Simulation summary

## cubic indium sesquioxide, pair made of indium-site magnesium and interstitial fluorine, charge -1, spin 1/2, on the In site with 6 O at a mean 2.18 Å, about C1 symmetry, nucleus: In with 6 O at 2.15 to 2.28 Å and 1 F at 2.16 Å, 2.18 Å from the atom with the most spin
DD-PBE0 on HSE06 geometries results
remark: a lower, rearranged state exists
NQCC of ¹¹⁵In: -104 MHz
net unpaired spin inside the atomic Voronoi polyhedron: -0.005 electrons